Simulation summary

β-Ga2O3 (C2/m), Sn on Ga's site next to interstitial O, in its lowest form at each charge
functional: r²SCAN
remark: not checked against measurements
relaxation volume ΔV_rel of the -1 charge state, Fermi energy at the valence band edge: 12.9 Å3
Ω_rel for q = -1 with E_F at the conduction-band minimum: 5.7 Å3
rate of change of the formation energy with equibiaxial tensile strain in (001), charge -1, Fermi level at the top of the valence band: -172 meV/%
linear coefficient of E_f(ε) for uniaxial stress in the [100] direction, ε > 0 in tension, charge state -1, ε_F at the VBM: 60 meV/%

ferroelectric orthorhombic HfO2, fluorine–titanium defect pair (F_{O}–Ti_{Hf}), charge-state-specific ground-state geometry
functional: r²SCAN
remark: not checked against measurements
relaxation volume ΔV_rel of the -1 charge state, Fermi energy at the valence band edge: 2.3 Å3
Ω_rel for q = -1 with E_F at the conduction-band minimum: 0.5 Å3

diamond cubic Si (Fd-3m), B on Si's site next to interstitial C, in its lowest form at each charge
functional: DD-r2SCAN
relaxation volume of the defect with charge 0: -2.0 Å3
(dE_f/dε_∥)_min over orientations, (001) biaxial strain, tension positive, q = 0: -60 meV/%
(dE_f/dε_∥)_max over orientations, (001) biaxial strain, tension positive, q = 0: 167 meV/%
strain derivative of the defect formation energy for uniaxial stress along [110] (tensile strain positive), charge state 0, minimum over defect orientations: -28 meV/%
strain derivative of the defect formation energy for uniaxial stress along [110] (tensile strain positive), charge state 0, maximum over defect orientations: 103 meV/%

4H-SiC (P6_3mc, no. 186), fluorine–phosphorus defect pair (F_{C}–P_{C}), charge-state-specific ground-state geometry
functional: HSE
remark: not checked against measurements
relaxation volume ΔV_rel of the +1 charge state, Fermi energy at the valence band edge: 16.6 Å3
Ω_rel for q = +1 with E_F at the conduction-band minimum: 16.9 Å3
rate of change of the formation energy with equibiaxial tensile strain in (001), charge +1, Fermi level at the top of the valence band: -250 meV/%
minimum ∂E_form/∂ε over orientations, uniaxial tension along [100] with lateral relaxation, charge state +1, Fermi level at E_v: -176 meV/%
formation energy change per unit tensile strain under [100] uniaxial stress, highest value over orientations, q = +1, E_F at the valence band maximum: 20 meV/%